Computed values

* TiZr2C2 (space group C2/m, no. 12), S_{i}: DFT (r2SCAN) (remark: with one C atom pushed out of its site, with the framework broken) binding energy of one added S atom 2.83 eV
* InGaN2 (space group Pmc21), interstitial S: DFT (r2SCAN) binding energy of one added S atom -2.99 eV, volume that one added S atom takes up 21.1 Å³, change of the cell's net moment with one S atom added 0.00 μB